compound & symmetry & functional & remark & energy of formation [eV/atom] \\
\hline
W$_{3}$MoSe$_{3}$Te$_{5}$ & Pm & DFT (LDA) & doubtful: it includes the strain energy of another functional's geometry & -0.30 \\
NiCu2 & Fm-3m & MACE-MPA-0 (machine-learned potential) & - & 0.46 \\